SevenNet-l3i5 (machine-learned potential) run on SnCa2ZnHf4O12 (Immm) (remark: doubtful: the cell and its end members may not have kept one structure) finished: energy of mixing from SnZn3Hf4O12 and SnCa3Hf4O12 in the Im-3 structure = -2.822 meV/atom